Computed values

HgIn2S4 in Fd-3m was studied in r2SCAN+rVV10, where its r2SCAN-BTE κl ∥ a at 300 K equals 1.70 W/(m K), its κph(300 K) parallel to b from the Peierls–Boltzmann equation at the r²SCAN level equals 1.70 W/(m K), its κL,c(300 K) from DFT (r2SCAN) + phonon BTE equals 1.70 W/(m K), its phonon mean free path at which the normalized cumulative κL reaches 0.5 (BTE with r2SCAN, T = 300 K) equals 10.5 nm, its average lattice thermal conductivity κL at 300 K without isotope scattering (Boltzmann transport equation, r2SCAN) equals 1.70 W/(m K) and its proportion of heat-carrying phonon scattering due to four-phonon interactions in an r2SCAN BTE calculation at 300 K equals 14.6 %.
Within r²SCAN, TiRhAs in No. 62 is found to have a net magnetic moment μ of 0.0 μB/atom.
Within r²SCAN, ZnGeO3 ilmenite is found to have a Fröhlich polaron coupling constant αe of conduction-band electrons of 1.27, a Fröhlich polaron binding energy for electrons of 91.8 meV, a large-polaron mass m_pol (electrons) of 0.325 m0, a mode-averaged longitudinal polar-optical phonon energy of 71 meV, an optical dielectric constant entering the Fröhlich polaron model of 4.03 and a static dielectric constant used in the polaron calculation of 14.2.
Within r²SCAN, the Ba2BiO4 (101) surface in No. 139 is found to have a γ_surf of 0.5 J/m².
SrWN3 in No. 14 was studied in r²SCAN, where its theoretical band gap equals 1.2 eV.
wolframite InTaO4 in P2/c was studied in r²SCAN, where its lattice thermal conductivity along the most conductive direction at 300 K (BTE, r2SCAN) equals 16.03 W/(m K).
Mg4Co3Al2Sn3O16 in Cm was studied in r2SCAN+U, where its net magnetic moment μ equals 0.0 μB/atom.
Within r²SCAN, Th2N2S in P-3m1 is found to have a net magnetic moment μ of 0.0 μB/atom.